According to vdW-DF3-opt2, La2Zn2AsP (space group C2/m, #12) has a calculated energy gap of 0.00 eV.